Q: What does SevenNet-0+D3(BJ) (machine-learned potential) give for ScAl6GaN8 in P3m1?
A: The formation energy is -1.4 eV/atom.

Task: estimate the DFT (r2SCAN) result for orthorhombic WTi2IrO8 in Cmm2, no. 35 (under uniaxial strain of +1.5% in the [001] direction).
Answer: atomic volume 11 Å3/atom

Q: What does r2SCAN+rVV10 give for Ir5Pd in P4/mmm?
A: The near-Fermi-level density of states (DOS, window half-width ≈ 0.2 eV) is 1.036 states/eV per atom.

Q: What does DFT (r2SCAN) give for tetragonal magnesium orthotitanate (Mg2TiO4) in I4/mmm, no. 139?
A: The formation energy is -2.8 eV/atom.
Experiment gives Mg2TiO4 (Fd-3m) a formation enthalpy of -2165 kJ/mol (298 K).

Task: estimate the DFT-PBEsol result for orthorhombic LaZrAgN in Cmcm, no. 63 (-2% equibiaxial strain in (100)).
Answer: atomic volume 19 Å3/atom

Q: What does DFT (r2SCAN) give for orthorhombic MnRu3Co2 in Amm2, no. 38 (remark: doubtful: a missing or small moment may come from starting with too little spin, or none)?
A: The formation energy is 0.2 eV/atom.

Task: estimate the DFT (r2SCAN) result for tetragonal TaAgCu in P4/nmm, no. 129.
Answer: lattice parameter a 2.785 angstrom, length of lattice vector c 12.18 angstrom, mass per unit volume 12.39 g/cm³, average nearest-neighbor distance 2.745 angstrom, min. Ta–1NN distance 2.770 angstrom and largest Ta–ligand distance in the first coordination shell 3.020 angstrom

Q: What does DFT-PBEsol give for tetragonal Pt6CdAl in P4/mmm, no. 123?
A: The lowest zone-center optical phonon frequency (negative if imaginary) is 73.28 cm^-1.

Task: estimate the PET-OMat-S (machine-learned potential) result for hexagonal Ti2AlRuN4 in P-6m2, no. 187.
Answer: lowest zone-center optical phonon frequency (negative if imaginary) -153.6 cm^-1

Q: What does sX-LDA give for tetragonal MgPt2Al in P4/mmm, no. 123?
A: The near-Fermi-level density of states (DOS, window half-width ≈ 0.2 eV) is 0.301 states/eV per atom and the average band velocity magnitude at E_F is 7.714 10⁵ m/s.

Q: What does PBE0 give for Ca4Cd2As2BiSb in Cm (on the lattice of Ca4Mg2As2BiSb)?
A: The computed direct band gap is 1.655 eV.

Q: What does DFT-PBEsol give for NaZnSeH in R-3m?
A: The CBM effective mass is 0.18 m0.

Q: What does hybrid DFT (HSE06) give for monoclinic Ti2WMoC4 in C2/m, no. 12?
A: The formation energy is -0.5 eV/atom.

Task: estimate the HSE06+D3 result for fcc argon in Fm-3m, no. 225.
Answer: incompressibility 2 GPa
Experimentally, Ar (Fm-3m) has a bulk modulus of 2.7 GPa (solid, temperature above 0 K).

Task: estimate the rMS-RPBEl result for monoclinic C7H7NO2Se4 in P21/c, no. 14 (cell parameters taken from C7H7NO2S4).
Answer: directional harmonic mean hole mass ⟨1/m_h*⟩⁻¹ 2.616 m0

Q: What does DFT (LDA) give for Zr2NiPt in Pmc21 (remark: doubtful: it includes the strain energy of another functional's geometry)?
A: The formation energy is -0.8 eV/atom.

Task: estimate the optB88-vdW result for triclinic CsB3S5 in P1, no. 1 (under uniaxial strain of +3% in the [100] direction, other dimensions fixed).
Answer: CBM effective mass 1.29 m0

Task: estimate the PBEsol+SOC result for fcc Ir in Fm-3m (+1.5% shear strain between [110] and [001]).
Answer: near-Fermi-level density of states (DOS, window half-width ≈ 0.2 eV) 0.926 states/eV per atom, average band velocity magnitude at E_F 7.343 10⁵ m/s, strain energy per atom 2.870 meV/atom and shear stress τ 4.318 GPa

Task: estimate the hybrid DFT (HSE06) result for orthorhombic Ta2MoO8 in Cmm2, no. 35.
Answer: computed direct band gap 2.778 eV, directional harmonic mean hole mass ⟨1/m_h*⟩⁻¹ 2.267 m0 and median photon energy hν for optical transitions 6.847 eV

Q: What does r2SCAN+rVV10 give for CuFeBr2I2 in P1 (+1% biaxial strain in the (001) plane)?
A: The magnetic moment per atom is 0.0 μB per atom.

Task: estimate the r2SCAN+D3(BJ) result for ZrMo2O8 in C2/m (-1.6% uniaxial strain along [001]).
Answer: largest O–ligand distance in the first coordination shell 1.795 angstrom and mean strain normal to the load axis 0.152 %

Q: What does hybrid DFT (HSE06) give for orthorhombic Ca3YNP2 in Immm, no. 71 (under uniaxial strain of +1.5% in the [001] direction, other dimensions fixed)?
A: The computed direct band gap is 1.675 eV.

Task: estimate the DFT (r2SCAN) result for monoclinic RbAlP in C2/m, no. 12.
Answer: directional harmonic mean hole mass ⟨1/m_h*⟩⁻¹ 0.484 m0

Q: What does CHGNet 0.3.0+D3(BJ) (machine-learned potential) give for C8H10Sb2 in P21/c (remark: doubtful: it relaxed to a cell whose proportions differ from the given one's by over 8%)?
A: The atomic volume is 10 Å3/atom.